- free-standing 1T-SnS2 monolayer with Te at the S site: HSE06 (remark: not checked against measurements) charge-neutral formation energy, solid Te and α-S references 0.70 eV
- a vacancy of Se beside a vacancy of Se in the same plane in free-standing monolayer InSe: r2SCAN+rVV10 (remark: not checked against measurements) formation energy for q = 0 with μ_Se = E(bulk Se) 4.82 eV, formation energy of the neutral defect under In-rich conditions 2.42 eV, formation energy of the neutral defect under Se-rich conditions 4.82 eV
- Cl_S–V_S complex with both defects in the same S plane of free-standing monolayer 2H-WS2: rev-vdW-DF2 (remark: a lower bound, as the guest's own compounds aren't counted; not checked against measurements) E_f (q = 0, W-rich, μ_Cl from Cl2 gas) 1.49 eV, E_f (q = 0, S-rich, μ_Cl from Cl2 gas) 3.98 eV
- gallium ad-atom on a free-standing GaS sheet one layer thick: HSE06 (remark: not checked against measurements) formation energy for q = 0 with μ_Ga = E(bulk Ga) 2.10 eV, formation energy of the neutral defect under Ga-rich conditions 2.10 eV, formation energy of the neutral defect under S-rich conditions 3.64 eV
- free-standing 1T-HfS2 monolayer with Br at the S site: HSE06 (remark: depends on the cell's size; a lower bound, as the guest's own compounds aren't counted; not checked against measurements) E^f[D^0] at the Hf-rich limit, with solid Br as the Br reservoir -2.05 eV, E^f[D^0] at the S-rich limit, with solid Br as the Br reservoir 0.61 eV
- free-standing 1T-PtSe2 monolayer with Ge at the Se site: r2SCAN+rVV10 (remark: a lower bound, as the guest's own compounds aren't counted; not checked against measurements) E_form of the neutral defect, Pt-rich, Ge reference: diamond-structure bulk 0.77 eV, E_form of the neutral defect, Se-rich, Ge reference: diamond-structure bulk 1.30 eV
- intralayer interstitial Si in free-standing monolayer MoTe2 (2H phase): rev-vdW-DF2 (remark: not checked against measurements) formation energy when neutral (from diamond-structure Si) 1.18 eV
- adatom of H on free-standing monolayer WSe2 (2H) under 2% biaxial tension: r2SCAN+rVV10 (remark: the same atoms are lower as another defect; not checked against measurements) E_f(q = 0), H2 gas reference 1.93 eV
- free-standing 1T-SnSe2 monolayer with P at the Se site: rev-vdW-DF2 (remark: a lower bound, as the guest's own compounds aren't counted; not checked against measurements) charge-neutral formation energy, Sn-rich limit, P from black phosphorus 1.53 eV, charge-neutral formation energy, Se-rich limit, P from black phosphorus 1.94 eV
- C_B next to an adsorbed H atom in freestanding single-layer h-BN: rev-vdW-DF2 (remark: not checked against measurements) formation energy when neutral (from graphite, H2 gas and α-B) 3.09 eV
- interstitial C inside the layer in free-standing monolayer 2H-MoS2: HSE06 (remark: the same atoms are lower as another defect; not checked against measurements) formation energy when neutral (from graphite) 5.06 eV
- Te_Se in free-standing monolayer 2H-MoSe2: HSE06 (remark: not checked against measurements) E_f^0 referenced to solid tellurium and solid selenium 0.71 eV
- S_Se in free-standing puckered monolayer SnSe: r2SCAN+rVV10 (remark: a lower bound, as the guest's own compounds aren't counted; not checked against measurements) E_form (neutral, Sn-rich, α-S reservoir) -0.74 eV, E_form (neutral, Se-rich, α-S reservoir) -0.09 eV
- free-standing 1T-ZrSe2 monolayer with As at the Se site: rev-vdW-DF2 (remark: depends on the cell's size; not checked against measurements) E_f^0 referenced to solid arsenic and solid selenium 1.96 eV
- free-standing 1T-ZrS2 monolayer with N at the S site: rev-vdW-DF2 (remark: depends on the cell's size; not checked against measurements) zero-charge formation energy from gaseous N2 and α-S 1.43 eV